Calculated properties

Compound & Space group & Case & Theory & Remark & Result \\
\hline
SrGeO$_3$ & Pm$\bar{3}$m & Zr dopant on a Sr site, sublattice concentration 1/8 & r²SCAN+SOC & doubtful: it includes the strain energy of another functional's geometry & substitution energy 2.02 eV \\
paraelectric α-K$_2$ZnBr$_4$ & - & substitutional Cu on the Zn site (CuZn), 25% Cu doping & HSE06 hybrid DFT & - & theoretical largest energy gap near the Fermi level 2.972 eV; theoretical HOMO-LUMO gap 1.948 eV; net spin magnetic moment per cell 1 μB; largest atomic spin magnetic moment 0.620 μB \\
MnK$_2$GeF$_6$ & R$\bar{3}$ & Al dopant on a Ge site, sublattice concentration 1/4 & HSE06 hybrid DFT & doubtful & theoretical HOMO-LUMO gap 0.000 eV; net spin magnetic moment per cell 19 μB \\
ZnRu$_5$Ta$_4$ & P4/mmm & neutral missing Ta atom (8-fold site), 40-atom supercell & GGA-PBEsol & - & near-Fermi-level density of states (DOS, window half-width ≈ 0.4 eV) 0.598 states/eV per atom \\
K2OsBr6 & Fm-3m & S substituting for Br, 16.7% S & LAK & doubtful: a missing or small moment may come from starting with too little spin, or none & electron spin polarization in an energy window around E$_F$ 55.11 %; net spin magnetic moment per cell 1.011 μB; largest atomic spin magnetic moment 0.782 μB \\
Fe$_2$HfSr$_3$O$_9$ & P$\bar{3}$m1 & - & PBEsol+U & - & largest atomic spin magnetic moment 3.583 μB \\
PbBaI & R$\bar{3}$m & 2D sheet, 1-layer & vdW-DF-cx & doubtful & work function Φ 4.65 eV \\
Cs$_2$TeO$_2$F$_4$ & C2/m & neutral missing F atom, 36-atom supercell & B3LYP & - & theoretical largest energy gap near the Fermi level 2.675 eV; theoretical HOMO-LUMO gap 2.675 eV; net spin magnetic moment per cell 1 μB; largest atomic spin magnetic moment 0.312 μB \\
MoTaSe$_4$ & Pmma & 2D sheet, 1-layer & OFR2 & - & near-Fermi-level density of states (DOS, window half-width ≈ 0.2 eV) 0.570 states/eV per atom \\
AgPd$_2$Hf & P4/mmm & - & N12 & - & near-Fermi-level density of states (DOS, window half-width ≈ 0.2 eV) 0.337 states/eV per atom; Fermi-surface average of v$_F$ 6.433 10⁵ m/s \\
InNiLa$_3$SbS$_6$ & P1 & large pair separation & SOGGA & doubtful: it includes the strain energy of another functional's geometry & pair interaction energy (negative = attractive) -2.645 eV \\
Hg$_3$BeS$_4$ & Amm2 & - & PET-OMat-S (machine-learned potential) & - & Hill-averaged shear modulus G$_H$ 18.59 GPa; Young's modulus E in the Hill approximation 50.03 GPa; highest phonon frequency at q = 0 for the cell used in the calculation 476.0 cm⁻¹; polycrystalline Poisson's ratio ν (Hill average) 0.346; polycrystalline P-wave velocity 3.464 km s⁻¹; polycrystalline transverse sound velocity 1.682 km s⁻¹ \\
Sn$_2$Ti$_2$SSe$_7$ & P3m1 & neutral Se self-interstitial, 36-atom supercell & r²SCAN+D3(BJ) & doubtful: the cells may differ in a second way, such as a distortion that only some of them made, so their differences needn't come from the stated change & theoretical HOMO-LUMO gap 0.000 eV \\
Tl$_2$SrO$_2$ & R$\bar{3}$m & 2D sheet, 3L & DFT-LDA & - & ionization potential (IP) 5.24 eV \\
Cd3Hg2STe4 & R3m & - & r2SCAN meta-GGA & doubtful: the gap is so narrow that the bands may be inverted & m$_e$* 0.03 m0 \\
Pd$_3$HfSc$_2$Ge$_3$ & Amm2 & - & GGA-PBEsol & - & near-Fermi-level density of states (DOS, window half-width ≈ 0.4 eV) 0.551 states/eV per atom \\
GaIn$_4$Ag$_3$Ba$_2$ & C222 & Mg dopant on an In site (site 3 of 3), sublattice concentration 1/12 & GGA-PBEsol & - & substitution energy 0.43 eV \\
RuMn$_2$C$_6$N$_6$ & P$\bar{3}$1m & - & r²SCAN+rVV10 & - & largest atomic spin magnetic moment 4.390 μB \\
WNb$_4$C$_2$N$_3$ & P3m1 & - & r²SCAN+SOC & - & near-Fermi-level density of states (DOS, window half-width ≈ 0.4 eV) 0.317 states/eV per atom \\
MgBrAt & C2/m & - & HSE06+D3 & doubtful & harmonic mean of the directional hole effective masses 0.627 m0 \\
Fe$_3$La$_2$ & P$\bar{3}$m1 & Mn dopant on a Fe site (6-fold site), sublattice concentration 1/18 & GGA-PBEsol & - & substitution energy 0.26 eV \\
Y3TaPd12 & P4/mmm & neutral Y-on-Pd antisite (site 4 of 5), 32-atom cell & r2SCAN meta-GGA & - & maximum displacement of a host atom from its unrelaxed position 0.303 Å \\
HfScMg(100) slab & P4/nmm & 9.5 Å thick film & BEEF-vdW & - & work function Φ 3.53 eV \\
La3Mo2WN6 & C2/m & - & HSE06 hybrid DFT & - & bulk elastic modulus 198 GPa \\